Calculated properties

| Crystal | Space group | Case | Theory | Remark | Result |
|---|---|---|---|---|---|
| S1 W1 | I4$_{1}$md | - | PBEsol | - | D(E) averaged from about 0.2 eV below to about 0.2 eV above E$_{F}$ 0.664 states/eV per atom; average v$_{F}$ 4.513 10⁵ m/s; free-carrier plasma energy averaged over all directions 5.713 eV; basal-plane Drude plasma energy ħω_p 6.358 eV; c-axis Drude plasma frequency 4.132 eV; (ρλ)_avg over directions 8.110 10⁻¹⁶ Ω m² |
| As1 In2 P1 | Pmn2$_{1}$ | - | PBEsol | doubtful: the gap is so narrow that the bands may be crossed or inverted | theoretical electronic band gap 0.04 eV |
| As3 Bi1 Cd2 Sn2 | C2 | - | optB88-vdW | - | theoretical electronic band gap 0.00 eV |
| Ag2 Cd1 Ge1 Se2 Te2 | C2 | ε$_{biax}$ = +0.75% in the (100) plane | evGW0@r2SCAN | - | theoretical electronic band gap 0.55 eV |